Si-terminated fluorite NiSi2(111) with an ordered adlayer of one H atom per primitive surface cell, cut with its top layer 0.78 Å above the next (Ni) layer, primitive surface cell by r²SCAN + Boltzmann transport (remark: this method missed its lab check on pure metals; the layer's order was imposed; the layer has no moiré or disorder to scatter from) => 1 − p, with p the Fuchs specularity parameter (0 for specular reflection) 0.499, (ρ_film − ρ0)·t/2 for a thick film with two identical surfaces 15.14 μΩ cm nm
silicon-terminated C11b MoSi2(001) with an atomically flat, uncontaminated surface, cleavage plane chosen to leave the surface layer 1.33 Å above the adjacent (Si) layer, primitive (1×1) cell by r²SCAN + Boltzmann transport (remark: this method missed its lab check on pure metals) => 1 − p, with p the Fuchs specularity parameter (0 for specular reflection) 0.005, (ρ_film − ρ0)·t/2 for a thick film with two identical surfaces 0.29 μΩ cm nm, pre-relaxation diffuseness 1 - p of electron scattering (0 if perfectly specular) 0.005, resistivity size-effect coefficient per surface, Δρ × t, thick-film limit, diffuse limit (p = 0) 62.46 μΩ cm nm
atomically rough CsCl-structured RhAl(110) (self-adatom coverage 0.75 ML, random lattice sites), averaged over 2 independent structures, in-plane cell area 100 Å² by LAK + Boltzmann transport (remark: the same calculation in r2SCAN missed its lab check on pure metals; a wider cell would probably scatter more) => 1 − p, with p the Fuchs specularity parameter (0 for specular reflection) 0.614, direction-averaged (ρ − ρ_bulk)·d per surface of a thick film 17.99 μΩ cm nm, Δρ·d per surface, thick-film limit, I ∥ [001] 22.56 μΩ cm nm, Δρ·d per surface, thick-film limit, I ∥ [1-10] 13.50 μΩ cm nm
Pnma Rh2Si(010) with one adsorbed Cl atom per cell, slab supercell with a 80 Å² surface area per side by LAK + Boltzmann transport (remark: the same calculation in r2SCAN missed its lab check on pure metals; a wider cell would probably scatter more) => 1 − p, with p the Fuchs specularity parameter (0 for specular reflection) 0.691, direction-averaged (ρ − ρ_bulk)·d per surface of a thick film 16.55 μΩ cm nm, Δρ·d per surface, thick-film limit, I ∥ [100] 22.56 μΩ cm nm, Δρ·d per surface, thick-film limit, I ∥ [001] 10.53 μΩ cm nm, σ_diff per defect 18.6 Å², resistivity-thickness product increment from surface defects, per unit areal density (1 nm⁻²), referenced to the clean surface 4.45 μΩ cm nm
D019 Al3Y(0001) roughened by a half-monolayer strip of its own atoms between two straight steps, terrace width of about 10.9 Å, 137 Å² surface unit cell by LAK + Boltzmann transport (remark: the same calculation in r2SCAN missed its lab check on pure metals) => 1 − p, with p the Fuchs specularity parameter (0 for specular reflection) 0.590, direction-averaged (ρ − ρ_bulk)·d per surface of a thick film 33.81 μΩ cm nm, surface-induced resistivity increment times thickness, Δρs·d, per surface (thick film, step-parallel transport along [11-20]) 32.34 μΩ cm nm, size-effect resistivity increase × thickness for one surface (thick film, J ∥ [1-100], J ⊥ steps) 35.19 μΩ cm nm
fcc Cu(110) slab with a clean, flat surface, slab supercell with a 108 Å² surface area per side by LAK + Boltzmann transport (remark: the same calculation in r2SCAN missed its lab check) => 1 − p, with p the Fuchs specularity parameter (0 for specular reflection) 0.110, direction-averaged (ρ − ρ_bulk)·d per surface of a thick film 1.45 μΩ cm nm, Δρ·d per surface, thick-film limit, I ∥ [1-10] 0.43 μΩ cm nm, Δρ·d per surface, thick-film limit, I ∥ [001] 2.49 μΩ cm nm, pre-relaxation diffuseness 1 - p of electron scattering (0 if perfectly specular) 0.113, resistivity size-effect coefficient per surface, Δρ × t, thick-film limit, diffuse limit (p = 0) 13.18 μΩ cm nm
fluorite AuAl2(110) roughened by 0.5 monolayer of its own atoms on random lattice sites, averaged over 2 independent structures, in-plane cell area 153 Å² by LAK + Boltzmann transport (remark: the same calculation in r2SCAN missed its lab check on pure metals; the bare face reconstructs in this cell) => 1 − p, with p the Fuchs specularity parameter (0 for specular reflection) 0.805, direction-averaged (ρ − ρ_bulk)·d per surface of a thick film 14.30 μΩ cm nm, Δρ·d per surface, thick-film limit, I ∥ [1-10] 14.29 μΩ cm nm, Δρ·d per surface, thick-film limit, I ∥ [001] 14.31 μΩ cm nm
CsCl-type IrAl(110) with a flat, clean surface, 101 Å² surface cell by PBEsol + SOC + Boltzmann transport (remark: the same calculation in r2SCAN missed its lab check on pure metals) => 1 − p, with p the Fuchs specularity parameter (0 for specular reflection) 0.193, direction-averaged (ρ − ρ_bulk)·d per surface of a thick film 8.37 μΩ cm nm, Δρ·d per surface, thick-film limit, I ∥ [001] 1.43 μΩ cm nm, Δρ·d per surface, thick-film limit, I ∥ [1-10] 15.12 μΩ cm nm, pre-relaxation diffuseness 1 - p of electron scattering (0 if perfectly specular) 0.205, resistivity size-effect coefficient per surface, Δρ × t, thick-film limit, diffuse limit (p = 0) 43.39 μΩ cm nm
Al-terminated L12 Al3Sc(100) with 8.2 O atoms per nm², deposited at random and annealed, averaged over 2 independent structures, in-plane cell area 134 Å² by r²SCAN + Boltzmann transport (remark: this method missed its lab check on pure metals) => 1 − p, with p the Fuchs specularity parameter (0 for specular reflection) 0.750, (ρ_film − ρ0)·t/2 for a thick film with two identical surfaces 20.11 μΩ cm nm
0.5 ML Rh/fcc Rh(110) with random lattice-site occupation, averaged over 2 independent structures, in-plane cell area 123 Å² by LAK + Boltzmann transport (remark: the same calculation in r2SCAN missed its lab check) => 1 − p, with p the Fuchs specularity parameter (0 for specular reflection) 0.835, direction-averaged (ρ − ρ_bulk)·d per surface of a thick film 4.96 μΩ cm nm, Δρ·d per surface, thick-film limit, I ∥ [1-10] 3.96 μΩ cm nm, Δρ·d per surface, thick-film limit, I ∥ [001] 5.97 μΩ cm nm
thin melt-quenched SiOCH film on fcc Cu(111), film areal density 62×10¹⁴ cm⁻², averaged over 2 structural models, A = 89 Å² by PBEsol + Boltzmann transport (remark: the same calculation in r2SCAN missed its lab check; a learned potential made the layer) => 1 − p, with p the Fuchs specularity parameter (0 for specular reflection) 0.965, (ρ_film − ρ0)·t/2 for a thick film with two identical surfaces 11.15 μΩ cm nm
hcp Ru(11-20) with one adsorbed O atom per cell, 80 Å² surface cell by r²SCAN + Boltzmann transport (remark: this method missed its lab check) => 1 − p, with p the Fuchs specularity parameter (0 for specular reflection) 0.724, direction-averaged (ρ − ρ_bulk)·d per surface of a thick film 5.58 μΩ cm nm, Δρ·d per surface, thick-film limit, I ∥ [0001] 3.00 μΩ cm nm, Δρ·d per surface, thick-film limit, I ∥ [1-100] 8.15 μΩ cm nm, σ_diff per defect 7.7 Å², resistivity-thickness product increment from surface defects, per unit areal density (1 nm⁻²), referenced to the clean surface 0.59 μΩ cm nm
O-covered fcc Ir(100), 4.2 O atoms nm⁻², random deposition followed by annealing, averaged over 2 independent structures, in-plane cell area 118 Å² by PBEsol + Boltzmann transport (remark: the same calculation in r2SCAN missed its lab check) => 1 − p, with p the Fuchs specularity parameter (0 for specular reflection) 0.684, (ρ_film − ρ0)·t/2 for a thick film with two identical surfaces 5.02 μΩ cm nm
bcc W(100) with a single Cl adatom per supercell, slab supercell with a 161 Å² surface area per side by r²SCAN + Boltzmann transport (remark: this method missed its lab check; the bare face reconstructs in this cell) => 1 − p, with p the Fuchs specularity parameter (0 for specular reflection) 0.528, (ρ_film − ρ0)·t/2 for a thick film with two identical surfaces 10.26 μΩ cm nm, σ_diff per defect 16.2 Å², resistivity-thickness product increment from surface defects, per unit areal density (1 nm⁻²), referenced to the clean surface 3.16 μΩ cm nm
MnP-type NiSi(010) capped with a thin melt-quenched Si3N4 layer, film areal density 49×10¹⁴ cm⁻², averaged over 2 structural models, A = 114 Å² by LAK + Boltzmann transport (remark: the same calculation in r2SCAN missed its lab check on pure metals; a learned potential made the layer) => 1 − p, with p the Fuchs specularity parameter (0 for specular reflection) 0.887, direction-averaged (ρ − ρ_bulk)·d per surface of a thick film 19.29 μΩ cm nm, Δρ·d per surface, thick-film limit, I ∥ [100] 14.88 μΩ cm nm, Δρ·d per surface, thick-film limit, I ∥ [001] 23.71 μΩ cm nm
Os2Al3-type Ru2Al3(110) with one C adatom per surface cell, slab supercell with a 155 Å² surface area per side by r²SCAN + Boltzmann transport (remark: this method missed its lab check on pure metals) => 1 − p, with p the Fuchs specularity parameter (0 for specular reflection) 0.485, direction-averaged (ρ − ρ_bulk)·d per surface of a thick film 24.70 μΩ cm nm, Δρ·d per surface, thick-film limit, I ∥ [1-10] 18.86 μΩ cm nm, Δρ·d per surface, thick-film limit, I ∥ [001] 30.51 μΩ cm nm, σ_diff per defect 10.3 Å², resistivity-thickness product increment from surface defects, per unit areal density (1 nm⁻²), referenced to the clean surface 5.24 μΩ cm nm